Simulation summary

compound, space group, case, functional, remark, "formation energy relative to the most stable N site in the extreme Ir-rich limit, where a native defect has zero formation energy [eV]", "formation energy relative to the most stable N site in the extreme Al-rich limit, where a native defect has zero formation energy [eV]", "formation energy relative to the most stable N site, at the midpoint of the chemical potential range [eV]"
cubic Al1 Ir1, "Pm-3m, cubic", substitutional N (N_Al) in the off-centre configuration, GGA-PBEsol, not checked against measurements, 2.66, 2.99, 2.83